Computed values

Hf3 O1 Zr1 (Pm-3m) by HSE12s → electronic DOS in a window of about ±0.4 eV centered on the Fermi energy 0.567 states/eV per atom
CsMg2Cd2As3 (Pmmm), neutral As vacancy (4-fold site), 32-atom cell, from the pure elements by PET-OMat-S+D3(BJ) (machine-learned potential) → formation energy 1.7 eV
K1 Sc1 Se2(11-20) (R3m), 17.7 Å film by HSE12s → ionization energy 4.9 eV
Ca1 Mg5 Sn6, (010) thin film, about 14 Å thick ({110} on the underlying tetragonal axes) by HSE03 → theoretical band-gap energy 0.0 eV
Te2 Ti3 (I4/mmm), neutral tellurium on the titanium site (9-fold site), 45-atom cell, Ti-rich by r²SCAN+rVV10 → formation energy 2.1 eV
Ag1 Cu2 Ni1(100) (I4/mmm), 3.7 Å film by HSE06 hybrid DFT (remark: doubtful: it includes the strain energy of another functional's geometry) → surface energy per unit area 1.2 J/m2
Mg2Zn3S3O2 (P1) by MACE-MPA-0+D3(BJ) (machine-learned potential) → G_Hill 27.38 GPa, Young's modulus E in the Hill approximation 73.67 GPa, ω_max(Γ) of the simulation cell 478.2 cm^-1, ΔH_mix relative to Mg2Zn3O5 (C2) and Mg2Zn3S5 (C2) 28.42 meV atom⁻¹, Hill-averaged Poisson ratio 0.345, polycrystalline longitudinal sound velocity 5.549 km/s
Cu1 Pt8 Y3 (Cm), neutral yttrium on the platinum site (site 1 of 4), 36-atom cell, from the pure elements by GGA-PBEsol → formation energy 0.1 eV
La2PdGa10, (101) film, about 13 Å thick (on the ordered crystal's own axes), with Ge for the outermost Ga by HSE06 hybrid DFT → theoretical band-gap energy 0.0 eV
monoclinic magnesium tungstate, tungsten-site zinc, 1 in 4 by GGA-PBEsol → theoretical widest gap in the density of states around EF 2.727 eV, theoretical energy gap between occupied and unoccupied states 0.050 eV [expt.: undoped MgWO4 (wolframite, P2/c): band gap 4.06 eV (direct, optical absorption)]
Mg1 Rh2 Sn2 Y1 (C2/m) by r2SCAN meta-GGA → electronic DOS in a window of about ±0.4 eV centered on the Fermi energy 0.459 states/eV per atom
Zn6Sb3AsO12 (Pc) by GGA-PBEsol → E_form -1.4 eV/atom
Ag4 Pd5 Pt1 (P4/mmm), palladium-site gold (site 1 of 3), 1 in 20 by GAM (remark: doubtful: it includes the strain energy of another functional's geometry) → ΔE_sub -0.1 eV
Sc2Rh3Ga (P-3m1) by GGA-PBEsol → elastic stiffness c33 271.7 GPa, elastic stiffness c44 75.68 GPa, Hill-averaged Poisson ratio 0.311, polycrystalline longitudinal sound velocity 5.622 km/s, isotropic aggregate VS 2.945 km/s, elastic-constant Debye temperature TD 397.0 K
Sc2ZnAl3 (Pmm2) by SevenNet-0 (machine-learned potential) → incompressibility 83 GPa
Al3 As1 P1 Sb1 (C2221), neutral antimony on the phosphorus site, 24-atom cell, from the pure elements by optB88-vdW (remark: doubtful: it includes the strain energy of another functional's geometry) → formation energy 1.5 eV